First-principles data

Within LAK on r2SCAN geometries, an O atom (bonded to 3 In; to 2 In and 1 Ga without the defect; 2.54 Å from the defect) at interstitial H (charge -1; as a hydroxyl; nearest metals Zn at 2.6 Å, Zn at 2.7 Å, Zn at 2.8 Å, In at 2.9 Å and In at 3.3 Å) in InGaZnO4 quenched into the amorphous state at 270 K ps⁻¹ (remark: such values missed their lab check; a learned potential made the glass; metals trap two of the electrons, and in HSE06 such forms are almost never as stable as charge +1; includes a lasting rearrangement of the glass) is found to have a ¹⁷O quadrupole coupling constant (C_Q) of 4.68 MHz.